- N at the Σ13 (431) symmetric tilt grain boundary about [-111] in fcc Cu, solute coverage of one atom per 0.98 nm²: r2SCAN meta-GGA (remark: not checked against measurements) surface segregation energy from an interstitial site in bulk Cu, solute at its most stable site on either fracture surface (negative if bound) -1.02 eV